DFT results

Task: estimate the r2SCAN+rVV10 result for Bi5In4Sr5 (P4nc, tetragonal).
Answer: V_zz at the In nucleus 11.9 ×10²¹ V/m², asymmetry parameter of the electric field gradient at In 0.33, magnitude of the In quadrupole coupling constant 222 MHz and max. NQR freq. (In) 36.6 MHz

Task: estimate the r2SCAN+rVV10 result for BiSr2NaO (P4/mmm, tetragonal).
Answer: V_zz at the Na nucleus -2.21 ×10²¹ V/m², asymmetry parameter of the electric field gradient at Na 0.00, magnitude of the Na quadrupole coupling constant 5.55 MHz, max. NQR freq. (Na) 2.78 MHz, V_zz at the Sr nucleus -10.4 ×10²¹ V/m² and asymmetry parameter of the electric field gradient at Sr 0.14

Q: What does r²SCAN give for CuIrTi2 (P4/mmm, tetragonal)?
A: The V_zz at the Ti nucleus is 2.83 ×10²¹ V/m², the asymmetry parameter of the electric field gradient at Ti is 0.76, the magnitude of the Ti quadrupole coupling constant is 16.9 MHz, the max. NQR freq. (Ti) is 3.39 MHz, the V_zz at the Cu nucleus is -1.88 ×10²¹ V/m² and the asymmetry parameter of the electric field gradient at Cu is 0.00.

Task: estimate the r²SCAN result for Mo4WV4 (I4/mmm, tetragonal).
Answer: V_zz at the Mo nucleus 0.80 ×10²¹ V/m², asymmetry parameter of the electric field gradient at Mo 0.18, magnitude of the Mo quadrupole coupling constant 0.425 MHz and max. NQR freq. (Mo) 0.127 MHz

Q: What does r²SCAN give for Ag4ClF3 (Pmmn)?
A: The V_zz at the Cl nucleus is -2.47 ×10²¹ V/m², the asymmetry parameter of the electric field gradient at Cl is 0.20, the magnitude of the Cl quadrupole coupling constant is 4.88 MHz and the max. NQR freq. (Cl) is 2.46 MHz.

Q: What does r2SCAN+rVV10 give for Tl2Hg3Br8 (C2/m)?
A: The V_zz at the Tl nucleus is -1.99 ×10²¹ V/m² and the asymmetry parameter of the electric field gradient at Tl is 0.86.

Q: What does r2SCAN+rVV10 give for InLa3Te6 (Cmc21, orthorhombic)?
A: The V_zz at the In nucleus is 4.87 ×10²¹ V/m², the asymmetry parameter of the electric field gradient at In is 0.83, the magnitude of the In quadrupole coupling constant is 90.8 MHz and the max. NQR freq. (In) is 14.3 MHz.

Task: estimate the r2SCAN+U+rVV10 result for MnCeI6 (P-31m, trigonal).
Answer: V_zz at the Mn nucleus -0.43 ×10²¹ V/m², asymmetry parameter of the electric field gradient at Mn 0.00, magnitude of the Mn quadrupole coupling constant 3.40 MHz, max. NQR freq. (Mn) 1.02 MHz, V_zz at the I nucleus -18.8 ×10²¹ V/m² and asymmetry parameter of the electric field gradient at I 0.91